At the HSE06-D3(BJ)//r²SCAN+rVV10 level, the etch step (*Si)SiF3 + HCl(g) → *SiH + SiClF3(g) (HCl breaking the last Si-Si back bond; once the site has reacted with 2 F2) on Si(111) surface with each topmost Si atom bonded to one F atom (1.15 nm² surface cell) (remark: r2SCAN+rVV10 missed its lab check on barriers; a lower path may exist; an adsorbed atom starts beneath the surface; may include the relief of strain in an etched pit; other bonds change too) shows an activation energy of the reverse reaction starting from the adsorbed products of 2.80 eV.
According to B2GP-PLYP-D3(BJ)//ωB97X-D3(BJ), the reaction SiF2(OH)(g) + e⁻ → SiF2(g) + OH⁺(g) + 2e⁻ (remark: not checked against measurements) has a thermochemical threshold at 0 K of 16.36 eV.
According to r²SCAN + Kubo-Greenwood on PBEsol geometries, silicon atoms randomly occupying cobalt lattice sites in Co (P6_3/mmc, no. 194) (defect-to-lattice-site ratio 12.0:100, initial spin moments aligned parallel, no thermal displacements, directional average) (remark: not checked against measurements; this functional tends to overestimate metals' moments) has a ρ0↑ (↑ = spin parallel to the starting moments) of 68 μΩ-cm and a ρ0↓ (↓ = spin antiparallel to the starting moments) of 280 μΩ-cm.
According to rev-vdW-DF2, cleavage of iodine from surface-bound SiH2I2, with SiH2I and I both staying adsorbed, on Mo3Si(110) terminated by silicon (remark: this method missed its lab check; it probably has a faster way to split) has an energy barrier for the surface reaction from the adsorbed initial state of 0.15 eV and a TS energy vs. gas-phase reactant of -1.72 eV.
At the scalar-relativistic LDA level, an isolated pair of neutral Li and Na atoms (lowest electronic state found, classical scattering by the repulsive part of the potential, by centre-of-mass energy) (remark: not checked against measurements) shows a momentum-transport cross section for collisions at 100 eV of 1.22 Å², a momentum-transport cross section for collisions at 300 eV of 0.529 Å², a momentum-transport cross section for collisions at 1000 eV of 0.166 Å² and a momentum-transport cross section for collisions at 3000 eV of 0.0505 Å².
At the r²SCAN+rVV10 level, Ir_3 cluster on the clean GaN(10-10) surface (most stable configuration found, no reaction with the surface) (remark: this method missed its lab check) shows a binding energy per atom relative to isolated adatoms (positive = bound) of 1.37 eV, a detachment energy of one atom to an isolated adatom of 2.08 eV, an E/atom above the bulk metal of 2.42 eV and an average binding energy per atom of the supported cluster, free-atom reference (positive = bound) of 5.15 eV.
At the r²SCAN on r²SCAN+rVV10 geometries level, intact adsorbed SiMe3F on Ru(0001), with a quarter layer of O in hcp hollows (2×2) (coverage 0.99 per nm²) shows a work function with the adsorbate present of 4.22 eV.
According to harmonic transition-state theory on r²SCAN+rVV10//rev-vdW-DF2, the reaction Ni(CO)4* → Ni(CO)3* + CO* on Al/Ni-terminated NiAl(110) precovered with 2.1 C2H5 per nm² (surface cell area 0.94 nm²) (remark: the same calculation in rev-vdW-DF2 missed its lab check on clean surfaces' barriers; an adsorbed state may be short-lived; no saddle was found on the path; may be too fast, as any rise to the separated fragments isn't counted) has a log10 of the forward rate constant in s⁻¹ at 200 °C of 13.0, a log10 of the forward rate constant in s⁻¹ at 300 °C of 13.1 and a log10 of the forward rate constant in s⁻¹ at 400 °C of 13.1.
According to scalar-relativistic r²SCAN, a neutral Nb atom interacting with a neutral Hg atom in vacuum (lowest electronic state found, interaction energy divided by the bare nuclear Coulomb repulsion) (remark: not checked against measurements) has a Coulomb screening function at an internuclear distance of 1.4 Å of 0.00148, a Coulomb screening function at an internuclear distance of 1.5 Å of 0.00106, a Coulomb screening function at an internuclear distance of 1.6 Å of 0.000765, a Coulomb screening function at an internuclear distance of 1.8 Å of 0.000383, a Coulomb screening function at an internuclear distance of 2 Å of 0.000176 and a Coulomb screening function at an internuclear distance of 2.2 Å of 6.62e-05.
At the r²SCAN-D4//ωB97X-D3(BJ) level, the gas-phase ion-pair formation e⁻ + Pt(CO)2(SMe2) → Pt(CO)2⁻ + Me2S⁺ + e⁻ (remark: not checked against measurements) shows a thermochemical threshold at 0 K of 8.10 eV.
At the r²SCAN with HSE06 band edges + a polaron self-interaction correction level, Li on Ga's site in beta-Ga2O3 (C2/m) (on the 4i site with 4 O neighbours at a mean 1.85 Å) (remark: a lower state may be missing) shows a ZPL energy for electron capture by the -1 charge state of 1.99 eV, a reorganization energy for electron capture by the q = -1 defect of 1.16 eV, a mean phonon energy Eph for capture of an electron by the -1 charge state of 58 meV, a Huang–Rhys factor S (lower bound, electron capture, q = -1) of 20.0, a classical electron capture barrier ΔEb (initial charge -1) of 0.15 eV and a full width at half maximum of the emission band at 300 K for electron capture at charge -1 of 0.68 eV.
According to a collision-limit estimate on PBE0-D3(BJ), the gas-phase reaction Mg(acac)2(NMe3) → Mg(acac)2 + NMe3 (acac: acetylacetonato) (remark: not checked against measurements; at the collision or kT/h limit) has a common logarithm of an upper bound on the high-pressure-limit rate constant in s⁻¹ at 400 °C of 13.1.
According to r²SCAN, a ruthenium-for-gallium substitution in CuAu-ordered GaAlAs2 (ordered alloy) (remark: the spin is unsure) has a local magnetic moment on the Ru atom in charge state -2, within its PAW sphere of 1.75 Bohr magnetons.
According to ωB97M-V/C-PCM//B3LYP-D4, the aqueous oxidation of the Si-H bond of Si(OSiH3)2(SiH3)-H (a cluster model of silicon's native oxide) by HO2⁻ (stepwise oxidation mechanism, 3 additional explicit waters, etchant concentration 1 mol/L) (remark: this method missed its lab check) has a Gibbs energy of activation at 25 °C taken as the largest increase from the reactants or any preceding minimum of 61.0 kJ/mol and a log10 k (Eyring, per bond, k in s⁻¹, 25 °C, 1 M etchant) of 2.1.
According to transition-state theory on r²SCAN+rVV10, (1-ethyl-1,4-cyclohexadiene)(ethylbenzene)ruthenium adsorbed on a full inhibitor layer of acetic acid (bound by AcOH + OH* → C2H3O2* + H2O; 3.4 per nm²) on amorphous SiO2 film surface with an areal OH density of 4.1/nm² (1.45 nm² supercell) (remark: not checked against measurements; one patch of a glass that a learned potential made; the slab has a lower form; with estimated vibrations) has an Arrhenius activation energy for molecular desorption (250 °C) of 0.71 eV, a log10 of the desorption prefactor of the molecularly adsorbed species in s⁻¹ at 250 °C of 19.1, a 150 °C rate constant for desorption as the intact molecule, as log10(k/s⁻¹) of 10.6 and a 250 °C rate constant for desorption as the intact molecule, as log10(k/s⁻¹) of 12.3.
At the r²SCAN+rVV10 level, a free-standing (110) film of 4 cation layers cut from rutile (P42/mnm) TiO2 (2×1 cell, with 1 H2O taken up on each face per 38 Å² cell) (remark: not checked against measurements; sensitive to the arrangement of H; the k-mesh can miss a band edge) shows an Eea relative to the bulk conduction-band edge (mean of both sides) of 4.16 eV.